Computed values

Q: What does r²SCAN+rVV10 give for CsGaTe<sub>2</sub> [C2/c]?
A: The ΔH<sub>f</sub> is -0.87 eV per atom.

Q: What does DFT (r2SCAN) give for Cr<sub>2</sub>V<sub>2</sub>N<sub>5</sub> [I4/mmm]?
A: The ΔH<sub>f</sub> is -0.85 eV per atom.

Q: What does DFT (r2SCAN) give for ScPt2InAl [P42/mnm]?
A: The density is 10.81 g/cm3, the ΔE vs. competing phases is 183 meV/atom, the atomization energy per atom is 5.17 eV per atom and the electronic density of states at the Fermi level N(E<sub>F</sub>) is 0.56 per eV per atom.

Q: What does DFT-PBE give for CsTl<sub>4</sub>Br<sub>5</sub> [P4/m]?
A: The magnetization M is 0.00 μ_B/atom.